Calculated properties

crystal, space group, case, functional, remark, result
"film of TaTe₄(110) on NaCl(110), coincidence cell 2", -, -, r2SCAN+rVV10, this method failed a lab check: work of separation, ideal work of separation 0.189 J/m2
NaBr(100)/AlO₂H(100) interface, -, -, r2SCAN+rVV10 with HSE06 band edges, -, VBO (NaBr − AlO₂H) 1.15 eV; CBO (NaBr − AlO₂H) -1.36 eV
GaN/Al0.5625Ga0.4375N on Al0.5625Ga0.4375N(0001), -, -, HSE06 with spin–orbit coupling, -, CBO (Al₀.₅₆₂₅Ga₀.₄₃₇₅N − GaN) 0.682 eV; computed Eg(GaN) 3.29 eV; computed Eg(Al₀.₅₆₂₅Ga₀.₄₃₇₅N) 4.47 eV
Cmcm NbB(010) on Fm-3m ZrN(100), -, -, r2SCAN+rVV10, -, ideal work of separation 5.61 J/m2; shortest film–substrate distance 2.21 Å; work function difference (NbB minus ZrN) 1.85 eV
NaMgZnAlS4, I-4, start: r²SCAN, G0W0 from r2SCAN, -, G0W0-corrected r2SCAN minimum direct band gap 4.90 eV; difference between the direct and fundamental band gaps (G0W0 from r2SCAN) 0.00 eV
film of MgCl₂(0001) on FeSe₂(010), -, -, r2SCAN+rVV10, -, ideal work of separation 0.190 J/m2; shortest film–substrate distance 3.51 Å; interface dipole -0.128 eV
Sn₂GeN₄, "Fd3̄m, No. 227", -, HSE, -, smallest HSE06 direct gap between the first and second conduction bands near the band edge (up to 5 eV) 0.46 eV
Fm-3m LiF(100) on Fm-3m SrO(100), -, -, r2SCAN+rVV10, -, ideal work of separation 0.449 J/m2; shortest film–substrate distance 1.98 Å; interface dipole 0.879 eV
"MgCl₂(0001)/Hf₂N₂S(0001) interface, coincidence cell 2", -, -, r2SCAN+rVV10 with HSE06 band edges, -, VBO (MgCl₂ − Hf₂N₂S) -3.09 eV; CBO (MgCl₂ − Hf₂N₂S) 2.16 eV
amorphous P0.8Al0.2O2.3 on GaN, -, -, r2SCAN with hybrid band edges, a learned potential made the glass; this method failed a lab check: barrier for electrons, CBO (P₀.₈Al₀.₂O₂.₃ − GaN) 5.12 eV
CeO₂(111)/hexagonal BN(0001) interface, -, -, r2SCAN+rVV10 with HSE06 band edges, -, VBO (CeO₂ − BN) -1.34 eV; CBO (CeO₂ − BN) -3.38 eV
P212121 Ag2GeO3(011) on P-4m2 CdZnTe2(100) [zincblende (110)], -, -, r2SCAN+rVV10 with HSE06 band edges, -, VBO (Ag₂GeO₃ − CdZnTe₂) -0.751 eV; CBO (Ag₂GeO₃ − CdZnTe₂) -1.04 eV
1L-SnS₂/1L-WSe₂, -, -, r2SCAN+rVV10 with HSE06 band edges, -, CBO (SnS₂ − WSe₂) -1.35 eV
Ti₄Be₂O, "Fd3̄m, No. 227", -, r²SCAN, -, ΔHf -0.95 eV/atom
film of Li₂Te(110) on CdTe(110), -, -, r2SCAN+rVV10, -, ideal work of separation 0.741 J/m2; shortest film–substrate distance 2.78 Å; interface dipole -0.525 eV
"Pm-3m Ti3AlN(100) on Fm-3m MgO(100), fit 2", -, -, r2SCAN+rVV10, this method failed a lab check: work of separation, ideal work of separation 0.711 J/m2